{"formula": "high quartz (SiO2)", "xc": "PBEsol", "energy relative to the C2/c structure [meV/atom]": 6.59}